DFT results

Crystal, Space group, Theory, Remark, Result
CuTiP2, P4/nmm, PBEsol, -, shear modulus (VRH average) 73.38 GPa; polycrystalline Young's modulus (Hill) 188.8 GPa; elastic tensor component C11 246.3 GPa; elastic tensor component C12 113.0 GPa; elastic tensor component C13 99.69 GPa; elastic tensor component C33 215.1 GPa
LaMnGa, P4/nmm, r2SCAN, not the ground state; doubtful, shear modulus (VRH average) 30.09 GPa; polycrystalline Young's modulus (Hill) 75.97 GPa; elastic tensor component C11 114.3 GPa; elastic tensor component C12 19.37 GPa; elastic tensor component C13 36.53 GPa; elastic tensor component C33 71.30 GPa
CaRu2Ga3, P6/mmm, PET-MAD-S 1.6 (machine-learned potential), -, shear modulus (VRH average) 59.60 GPa; polycrystalline Young's modulus (Hill) 152.7 GPa; elastic tensor component C11 155.0 GPa; elastic tensor component C12 66.90 GPa; elastic tensor component C13 96.47 GPa; elastic tensor component C33 275.1 GPa
Ca4Bi6O13, Amm2, MACE-MPA-0+D3(BJ) (machine-learned potential), -, shear modulus (VRH average) 29.95 GPa; polycrystalline Young's modulus (Hill) 77.57 GPa; Poisson's ratio from the Hill-averaged bulk and shear moduli 0.295; polycrystalline P-wave velocity 3.763 km s⁻¹; polycrystalline shear wave velocity 2.030 km s⁻¹; Debye characteristic temperature from elastic data 267.1 K
Li4HgN2, R-3m, PET-OMAD-S (machine-learned potential), -, shear modulus (VRH average) 46.53 GPa; polycrystalline Young's modulus (Hill) 113.3 GPa; elastic tensor component C11 120.1 GPa; elastic tensor component C12 22.31 GPa; elastic tensor component C13 28.44 GPa; elastic tensor component C33 230.2 GPa
Ag2GaAlO4, P-6m2, PBEsol, -, shear modulus (VRH average) 55.94 GPa; polycrystalline Young's modulus (Hill) 150.6 GPa; elastic tensor component C11 270.4 GPa; elastic tensor component C12 89.22 GPa; elastic tensor component C13 80.04 GPa
YSc2AlN4, R3m, MACE-MPA-0+D3(BJ) (machine-learned potential), -, shear modulus (VRH average) 141.1 GPa; polycrystalline Young's modulus (Hill) 344.0 GPa; elastic tensor component C11 391.9 GPa; elastic tensor component C12 122.3 GPa; elastic tensor component C13 92.55 GPa; elastic tensor component C33 440.1 GPa
HfNb2Mn, Immm, MACE-MPA-0 (machine-learned potential), -, shear modulus (VRH average) 57.52 GPa; polycrystalline Young's modulus (Hill) 153.0 GPa; Poisson's ratio from the Hill-averaged bulk and shear moduli 0.330; polycrystalline P-wave velocity 4.710 km s⁻¹; polycrystalline shear wave velocity 2.371 km s⁻¹; Debye characteristic temperature from elastic data 307.8 K